We ran r²SCAN on a free-standing 2D crystal of trigonal MnPd2O6 (P-31m) (number of layers: 2) and found that its electron affinity is 6.56 eV.
We ran r2SCAN+D4 on the trigonal Na3Bi (0001) surface (P-3c1) (thickness t = 14.4 Å) and found that its electron affinity is 2.41 eV.
We ran HLE17 on the orthorhombic InAl2As3 (010) surface (Pmn21) (thickness t = 12.4 Å) and found that its electron affinity is 4.39 eV.
When a free-standing 2D crystal of hexagonal PbAt2 (P63mc) (number of layers: 4) is calculated with HISS+SOC, the electron affinity is 4.48 eV.
We ran PBEsol+D3 on the monoclinic In5P2As2Sb (010) surface (Cm) (thickness t = 6.5 Å) and found that its electron affinity is 4.40 eV.
When a (110) film of Fr2Se (about 15 Å thick, with K for the outermost Fr) is calculated with HSE12, the electron affinity is 2.03 eV.
When the (001) surface of pyrite-type FeTe2 (Pa-3) (6.2 Å film) is calculated with r2SCAN+rVV10, the electron affinity is 4.45 eV.
We ran LAK on the trigonal KNaGe2As2 (11-20) surface (P3m1) (thickness t = 5.7 Å) and found that its electron affinity is 2.45 eV.
When the tetragonal Fr5HF4 (001) surface (I4/m) (thickness t = 9.2 Å) is calculated with r²SCAN, the electron affinity is 0.40 eV.
When the (11-20) surface of KLi2AsBr6 (R-3) (13.4 Å film) is calculated with HSEsol, the electron affinity is 3.75 eV.
When the β-SrHN (010) surface (thickness t = 9.7 Å) is calculated with SG4, the electron affinity is 1.51 eV.
When the tetragonal Hg5SeTe4 (100) surface (I-4) (thickness t = 10.2 Å) is calculated with HSE, the electron affinity is 3.85 eV.
Experimentally, CdS (P63mc) has an electron affinity of 4.5 eV (n-type). We ran GGA-PBEsol on the rhombohedral CdS (11-20) surface (R3m) (thickness t = 4.1 Å) and found that its electron affinity is 3.83 eV.
We ran r²SCAN on the tetragonal K2NaTiOF5 (100) surface (I4mm) (thickness t = 8.8 Å) and found that its electron affinity is 2.99 eV.
When a free-standing 2D crystal of monoclinic SnZnS2 (Cm) (number of layers: 3) is calculated with MS-PBEl (remark: doubtful), the electron affinity is 4.03 eV.
In the lab, Ta2O5 (phase not stated) shows an electron affinity of 3.3 eV. When the B-Ta2O5 (001) surface (thickness t = 13.4 Å) is calculated with DFT-LDA, the electron affinity is 6.08 eV.
We ran optB88-vdW on a free-standing 2D crystal of orthorhombic Hf2SSe3 (Pmn21) (1-layer) (remark: doubtful) and found that its electron affinity is 5.20 eV.
We ran HSE06+D3 on a free-standing 2D crystal of triclinic TaTe4I (P-1) (number of layers: 2) and found that its electron affinity is 4.56 eV.
We ran DFT-LDA on the monoclinic MgHgZnTe3 (010) surface (Cm) (thickness t = 8.9 Å) and found that its electron affinity is 4.10 eV.
When the orthorhombic CsBi2F7 (100) surface (Cmmm) (thickness t = 7.3 Å) is calculated with HSE, the electron affinity is 2.25 eV.
We ran HSE12 on the tetragonal Ag2CdSiS4 (100) surface (I-42m) (thickness t = 11.0 Å) and found that its electron affinity is 4.65 eV.
We ran HISS+SOC on the tetragonal Ba4PBiO (100) surface (I4mm) (thickness t = 5.1 Å) and found that its electron affinity is 1.25 eV.
When the tetragonal MgZnO2 (100) surface (P4/nmm) (thickness t = 7.5 Å) is calculated with HSE, the electron affinity is 3.23 eV.
When the matlockite-type BaFI (100) surface (P4/nmm) (thickness t = 4.6 Å) is calculated with r²SCAN, the electron affinity is 1.92 eV.
When a (100) slab of Ba2MgF6 (≈8-Å-thick layer, indices in the ordered crystal's lattice basis) is calculated with HISS, the electron affinity is 1.03 eV.
We ran HSE on a free-standing 2D crystal of BiRhBr6 and found that its electron affinity is 4.42 eV.
When Te substituting for Se (Te_Se) (site 1 of 6) in a sheet of WMo4S4Se6 (1 out of 12) is calculated with HSE (remark: doubtful), the electron affinity is 4.00 eV.
We ran HSEsol on the (11-20) surface of Na4BaAs2 (R-3m) (12.5 Å film) and found that its electron affinity is 2.69 eV.
When the rhombohedral LiSn3BiTe5 (11-20) surface (R3m) (thickness t = 8.8 Å) is calculated with LAK, the electron affinity is 3.76 eV.
When the orthorhombic PbClBr (110) surface (Pnma) (thickness t = 7.8 Å) is calculated with HSEsol, the electron affinity is 3.23 eV.
When the tetragonal Cd5OS4 (100) surface (I-4m2) (thickness t = 8.1 Å) is calculated with optPBE-vdW (remark: doubtful: the cells may differ in a second way, such as a distortion that only some of them made, so their differences needn't come from the stated change), the electron affinity is 4.78 eV.
When a free-standing 2D crystal of monoclinic SnGeSTe (Pm) (number of layers: 2) is calculated with rVV10 (remark: doubtful), the electron affinity is 4.85 eV.